DFT results

Crystal	Symmetry	System	Theory	Result	measured
(100)-oriented rutile-type silica surface	-	8.5 Å film	LDA	electron affinity 4.22 eV	SiO2 (phase not stated): electron affinity 0.9 eV
Y2HfSiO7	Cm	neutral Hf interstitial, 33-atom cell, from the pure elements	GGA-PBEsol	formation energy 4.30 eV	-
monoclinic Y2Sc4InGaN8	Pm	-	PET-OMAD-S+D3(BJ) (machine-learned potential)	formation energy -1.59 eV per atom	-
monoclinic HfPtSSe3	Pm	two-dimensional crystal, 2 layers	PBE+D3(BJ)	cleavage energy 0.52 J/m²	-
TlGaTe2	I4/mcm	(101) surface, 5.3 Å film	HSE06@PBE	calculated band gap 1.18 eV	bulk TlGaTe2 (I4/mcm): band gap 1.2 eV (indirect)
(11-20)-oriented trigonal Hg2SeTe surface	P3m1	8.9 Å film	GGA-PBEsol	ionization energy 5.22 eV	-
(11-20)-oriented rhombohedral K2ClI surface	R-3m	6.8 Å film	HSE06@PBE	electron affinity 1.43 eV	-
trigonal Ga3PAsSb	P3m1	-	PET-OMat-S (machine-learned potential)	shear modulus (Hill average) 34.17 GPa; Young's modulus (Hill average) 84.91 GPa; elastic constant C11 103.3 GPa; elastic constant C12 30.60 GPa; elastic constant C13 28.28 GPa; elastic constant C33 113.7 GPa	-